{"compound": "α-cristobalite SiO2(101) with 4.9 single Si-OH groups per nm²", "system": "reaction O-Hf(NEtMe)3* + HCOOH → O-Hf(NEtMe)2(O2CH)* + HNEtMe (co-reactant's ligand exchange; following O-H* + Hf(NEtMe)4 → O-Hf(NEtMe)3* + HNEtMe; the grafted Hf is bonded to one O and one OH of the surface), 1.63 nm² cell", "method": "transition-state theory on r²SCAN+rVV10", "remark": "this method missed its lab check on barriers; a higher saddle may lie on the way; a lower path may exist; the saddle may be that of another motion", "log10 of the rate coefficient in s⁻¹ for crossing the barrier out of the adsorbed state at 300 °C": 7.8, "log10 of the rate coefficient in s⁻¹ for crossing the barrier out of the adsorbed state at 400 °C": 8.5}
{"compound": "a-Al2O3 with 7.2 F atoms/nm²", "system": "etch step *AlF2 + *O + HF(g) + HF(g) → *AlF2-F + *O-H + HF(g) (HF splitting its H-F bond over AlF2 and O, with a second HF as the proton's relay), at a site with one Al that starts bonded to F at 1.65, F at 1.72, O at 1.79 and O at 1.82 Å, 1.11 nm² cell", "method": "transition-state theory on r²SCAN+rVV10", "remark": "not checked against measurements; a higher saddle may lie on the way; a lower path may exist; one patch of a glass that a learned potential made; one site of one small amorphous model; the barrier may be largely the molecule's release from another site; the products lie above the transition state; the surface is metastable, as it has a lower form", "common logarithm of the rate coefficient in s⁻¹ for crossing the barrier from the adsorbed state at 25 °C": -3.8, "common logarithm of the rate coefficient in s⁻¹ for crossing the barrier from the adsorbed state at 250 °C": 3.6, "common logarithm of the rate coefficient in s⁻¹ for crossing the barrier from the adsorbed state at 600 °C": 7.5}
{"compound": "otherwise clean Si(001)-2×1 with one Ge atom occupying the closest equivalent top site that is not bonded to the site", "system": "reaction GeH3* → GeH2* + H* (decomposition of an adsorbed fragment; the group's H moves to a surface Si atom that is three or more bonds from its site, and its Ge atom bonds to a surface Ge atom that is two bonds from its site) at the two atoms of one dimer (Si-GeH3 and Si-H), 2.36 nm² cell", "method": "transition-state theory on HSE06-D3(BJ)//r²SCAN+rVV10", "remark": "r2SCAN+rVV10 missed its lab check on barriers; a bare dimer is flat rather than buckled in some state; a lower path may exist; a spin crossing wasn't calculated; a structure isn't fully relaxed", "log k (base 10, s⁻¹), 400 °C": 7.3, "log k (base 10, s⁻¹), 600 °C": 8.5, "log k (base 10, s⁻¹), 800 °C": 9.3, "log k (base 10, s⁻¹), 1000 °C": 9.8}
{"compound": "diamond(111), with one H on each top C atom", "system": "reaction C-H* + HfCl4 → C-HfCl3* + HCl (ligand exchange on a hydrogen-ended surface), 0.88 nm² cell", "method": "transition-state theory on r²SCAN+rVV10", "remark": "not checked against measurements", "log10 of the rate coefficient in s⁻¹ for crossing the barrier out of the adsorbed state at 300 °C": -19.1, "log10 of the rate coefficient in s⁻¹ for crossing the barrier out of the adsorbed state at 400 °C": -14.4}